Simulation summary

Within r2SCAN+U, CoO$_6$Sr$_2$Tc [P$\bar{1}$] is found to have a largest atomic moment of 2.62 μB, a magnetisation of 0.00 T and a lead of parallel spins over the best other order of -5.8 meV per magnetic atom.

Within r2SCAN+rVV10, Al$_2$MnTe$_4$ [I$\bar{4}$] is found to have a density of 4.67 g/cm³, an energy above competing phases of -15 meV/atom and a cohesive energy of 3.54 eV/atom.

NaSbS2 [P21/c] was studied in r2SCAN+rVV10, where its density equals 3.70 g/cm³, its energy above competing phases equals 5 meV/atom and its cohesive energy equals 3.33 eV/atom. Experiment gives NaSbS2 (β, NaCl type, high-temperature modification, Fm-3m) a density of 3.54 g/cm³ (directly measured, not X-ray density).

Within r2SCAN meta-GGA, CaFeN$_2$ [I$\bar{4}$2d] is found to have a largest atomic moment of 2.40 μB, a magnetisation of 0.00 T, a size of the spin polarisation at Fermi level of 0.0 % and a lead of parallel spins over the best other order of -396.8 meV per magnetic atom.

Cs2Ca3Ge8 [R-3] was studied in r2SCAN meta-GGA, where its density equals 3.46 g/cm³, its energy above competing phases equals 86 meV/atom and its cohesive energy equals 3.37 eV/atom.

CaN$_4$Si$_2$Sr [P222$_1$] was studied in r2SCAN meta-GGA, where its net moment equals 0.00 μB/atom.

Al$_4$EuRe$_2$ [I4/mmm] was studied in r2SCAN meta-GGA, where its shear modulus equals 90 GPa and its Young's modulus equals 226 GPa.

B$_2$CoIr$_2$Y [Cmmm] (NSP calculation) was studied in r2SCAN meta-GGA, where its density equals 12.36 g/cm³, its cohesive energy equals 6.58 eV/atom and its states at Fermi level equals 0.262 per eV per atom.

Within r2SCAN+rVV10, BiLi$_2$NaS$_3$ [P3m1] is found to have a calculated least direct gap of 1.04 eV.

ILa$_2$Os$_2$ [P6$_3$/mmc] was studied in r2SCAN+rVV10, where its energy of formation equals -0.67 eV/atom.

tetragonal InTe [I4/mcm] was studied in r2SCAN+rVV10, where its shear modulus equals 15.5 GPa and its Young's modulus equals 39 GPa.

RbAgSe [P63/mmc] was studied in r2SCAN meta-GGA, where its volume equals 29.7 Å³/atom.

Li$_6$O$_6$Te [R$\bar{3}$] was studied in r2SCAN meta-GGA, where its density equals 3.52 g/cm³, its energy above competing phases equals -37 meV/atom and its cohesive energy equals 4.17 eV/atom.

Within r2SCAN+U, ClF$_5$Fe$_2$ [I4$_1$md] is found to have a volume of 18.8 Å³/atom.

AsCrTi [P4/nmm] was studied in r2SCAN meta-GGA, where its largest atomic moment equals 2.66 μB, its magnetisation equals 0.00 T, its size of the spin polarisation at Fermi level equals 0.0 % and its lead of parallel spins over the best other order equals -329.1 meV per magnetic atom.

Within r2SCAN meta-GGA, C$_4$OsSc$_3$ [Immm] is found to have a shear modulus of 127 GPa and a Young's modulus of 316 GPa.